rhombohedral YOF (R-3m), (0001) surface, 18.8 Å film / GGA-PBE / VBM depth below vacuum 6.1 eV
orthorhombic BaCl2 (Pnma), (001) surface, 9.4 Å film / rev-vdW-DF2 / electron affinity χ 2.0 eV
ordered W₀.₅Mo₀.₅O₃ (Pmc2₁), sheet, 1 layer / LAK (remark: doubtful: it includes the strain energy of another functional's geometry) / enthalpy of formation -2.2 eV atom⁻¹
cobalt nickel selenide CoNiSe₄ (P2/m) / PET-OMat-S (machine-learned potential) / average volume per atom 18 A^3/atom
L12 Fe₃Pt(111), 8.5 Å film / revPBE / workfunction 4.6 eV
BiSb₅Te₆ (P3m1), Ge atom occupying a Sb lattice site (Ge(Sb)) (site 5 of 5), 20% Ge / DFT-LDA / calculated energy of the lowest unoccupied state relative to the highest occupied state 0.000 eV
MnP-type nickel monosilicide(001) (Pnma), 11.3 Å film / GGA-PBEsol / calculated bandgap energy 0.0 eV [expt.: bulk NiSi (Pnma): band gap = 0 eV (metallic, no gap)]
Al3NP2 (P3m1) / HSE / calculated bandgap energy 0.8 eV
Co-Pt-Cu compound CoPtCu₅ (Cm), (010) face, 5.2 Å film / r2SCAN+rVV10 / net spin moment 0.3 Bohr magnetons per atom
C49 TiSi2 (Cmcm), (001) surface, 8.9 Å film / MACE-MPA-0 (machine-learned potential) / surface energy σ 1.9 J m⁻²
PdSeS(100) (Pca2₁), 8.5 Å film / GGA-PBE / VBM depth below vacuum 5.1 eV
ZnSnAsSb (R3m) / PBE+D3(BJ) / mean density of states in a window of roughly ±0.4 eV centred on EF 0.079 states/eV per atom
Bi₂Sb₂Te₅Se, sheet / GGA-PBEsol / mean nearest-neighbour distance 2.970 angstrom / out-of-plane distance between the outermost atoms 7.508 angstrom / cell length a 4.247 angstrom / lattice parameter b 7.366 angstrom / average distance from Te to its 3 nearest neighbors 3.068 angstrom / average distance from Se to its 3 nearest neighbors 2.808 angstrom
ordered Sn₀.₅Ge₀.₅ (I4̄m2) / MACE-MPA-0 (machine-learned potential) / average volume per atom 28 A^3/atom
Bi₂Te₃ (bismuth telluride), Sb atom occupying a Te lattice site (Sb(Te)) (6-fold site) in a sheet, 1 in 21 / WC (remark: doubtful) / total spin moment ms of the cell 0.083 μ_B / largest local magnetic moment (spin contribution) 0.031 μ_B
Al₈P₄Sb₃As (R3m) / SevenNet-l3i5 (machine-learned potential) / elastic stiffness coefficient c44 27.23 GPa / frequency of the highest optical mode at Γ in the computed cell 375.0 cm-1 / mixing enthalpy with respect to R3m Al₂PAs and R3m Al₂PSb 11.46 meV/atom
aluminum yttrium oxide AlYO₃ (P3m1), (112̄0) face, 6.6 Å film / MACE-MPA-0+D3(BJ) (machine-learned potential) / surface energy σ 0.7 J m⁻²
Hf-Pt-Bi compound HfPtBi (I4mm) / r²SCAN / mean density of states in a window of roughly ±0.4 eV centred on EF 0.445 states/eV per atom
V₄Sn₃GeH₄ (P6̄m2) / GGA-PBE / enthalpy of formation 0.0 eV atom⁻¹
Ba-Cu compound BaCu (P6₃/mmc) / PET-MAD-S 1.6 (machine-learned potential) / average volume per atom 35 A^3/atom
Mn-Fe compound MnFe₆ (C2/m), (100) face, 4.4 Å film / GGA-PBEsol / net spin moment 2.5 Bohr magnetons per atom
KAlTe2 (I4/mcm), (101) surface, 8.0 Å film / PET-MAD-S 1.6 (machine-learned potential) / surface energy σ 0.4 J m⁻²
Pb₃Se₂Te(110) (I4/mmm), 9.3 Å film / GGA-PBEsol (remark: doubtful) / surface energy σ 0.2 J m⁻²
CdCuGe (Ima2) / GGA-PBEsol / cell length a 5.062 angstrom / lattice parameter b 6.344 angstrom / cell parameter along the c axis 6.172 angstrom
Ir-Pt-Au compound IrPtAu₂ (P6̄m2), (112̄0) face, 5.5 Å film / DFT-LDA / workfunction 5.6 eV
ordered Ge₀.₇₅Sn₀.₂₅ (P4̄m2), Al atom occupying a Ge lattice site (Al(Ge)) (next to 4 Ge), 16.7% Al / LDA (VWN) / mean density of states in a window of roughly ±0.4 eV centred on EF 0.345 states/eV per atom
BeZn₂S₂Se(112̄0) (P3m1), 5.6 Å film / WC (remark: doubtful: it includes the strain energy of another functional's geometry) / surface energy σ 0.6 J m⁻²
ThTe₂I₂ (C2/m), sheet, 1 layer / rVV10 / VBM depth below vacuum 5.6 eV
HfTaSe3Te (Pm), Y substituting for Hf (next to 6 Se), 25% Y / r2SCAN+D3(BJ) / cell length a 6.460 angstrom / lattice parameter b 3.695 angstrom / cell parameter along the c axis 12.68 angstrom / mean dopant-site bond length (CN = 6) 2.772 angstrom / relative change in mean atomic volume 2.420 %
Al₂O₃ (alumina) (R3m), (112̄0) face, 7.6 Å film / HSE06@PBE / calculated min. direct gap 4.984 eV [expt.: bulk Al2O3 (sapphire, R-3c): band gap = 9.0 eV (300 K)]
AuAg2 (P-3m1), (10-11) surface, 9.6 Å film / GGA-PBEsol / mean density of states in a window of roughly ±0.2 eV centred on EF 0.286 states/eV per atom
ordered Ge₀.₅Si₀.₅O₂(010) (P2₁/c), 6.6 Å film / r2SCAN+D3(BJ)-ATM / surface energy σ 1.4 J m⁻²